First-principles data

Calculations on CaI₂ (P3̄m1) with r²SCAN+rVV10 yield a net spin moment of 0.00 μB per atom.
With r²SCAN+rVV10, we obtain for Cd₄HgSe₄Te₂Zn (C2) a computed direct gap E_g^dir of 0.72 eV.
Calculations on AsK₃O₈V₂ (P1) with DFT-r2SCAN yield a net spin moment of 0.00 μB per atom.
With DFT-r2SCAN, we obtain for rock-salt TiN (Fm-3m) (no spin) a volumetric mass density of 5.42 g/cm3, a cohesive energy per atom of 6.68 eV per atom and a N(E_F) of 0.407 per eV per atom. Experimentally, TiN (NaCl type, Fm-3m) has a cohesive energy of 6.62 eV per atom. Experimentally, TiN (cubic, Fm-3m) has a density of 5.44 g/cm³ (theoretical (X-ray) density).